Calculated properties

At the a hydrogen-like model (on r2SCAN+rVV10's band mass) level, the silver interstitial (Ag_i) in tetragonal ordered Hg0.5Cd0.5Se [P-4m2] (remark: a hydrogen-like estimate) shows a donor ionization energy ΔE_D from the conduction band edge of 0.00 eV and a deepest defect level measured from the nearest band edge of 0.00 eV.
At the DD-RSH-CAM with spin-orbit coupling level, triclinic La10Bi8O27 [P1] shows a calculated smallest vertical gap relative to the band gap E_g, both from DD-RSH-CAM of 0.00 eV.
According to the study of adsorption in the RPA (on RPBE's orbitals and structures), the (100) surface of Ru2Be2Ga [P4/mbm] has a RPA site-preference energy of CO (top minus best other site) of -0.18 eV.
According to r²SCAN, the (101) facet of MoSi2-type Ti2Zn [I4/mmm] has a surface formation energy of 2.1 J/m^2.
At the r²SCAN level, inverse perovskite Ca3SnN shows a formation enthalpy of -0.9 eV per atom.
At the r2SCAN, from the Fermi surface level, SrPd2Al9 [I41/amd] shows a ⟨ħω_p⟩ of 3.58 eV.
At the r²SCAN level, tetragonal MgHgSi2As4 [I-4] shows an elongation ratio of the Wulff shape of 1.03, a particle flatness (Wulff model) of 1, a percentage area of the main crystallographic form in the equilibrium habit of 49 %, a surface energy weighted by Wulff facet area fractions of 0.66 J/m^2, an E_f of a 5 nm nanoparticle of -0.110 eV per atom and a sphericity Ψ of the equilibrium particle shape of 0.94.
According to r²SCAN, pyrochlore Ca2Sb2O7 has a net magnetization of 0.0 μB/atom.
At the HSE06 level, Al4GeC4 [P63mc] shows a calculated direct gap E_g^dir of 2.41 eV and a calculated SOC-corrected band gap of 1.61 eV.
At the r²SCAN level, cubic Ga8Sb7N [F-43m] shows a bulk modulus K of 56 GPa.
At the r2SCAN+U level, the (010) facet of orthorhombic Fe2WO6 [Pbcn] shows a ΔE_ads(H2O) at a metal/metalloid cation site of -1.07 eV, a ΔE_ads(CO) at a metal/metalloid cation site of -0.42 eV and a ΔΔE_ads(CO − H2O) at a metal/metalloid ion site of 0.65 eV.
At the r²SCAN level, Sc32GeSb31 [Im-3m] shows a formation enthalpy of -0.7 eV per atom.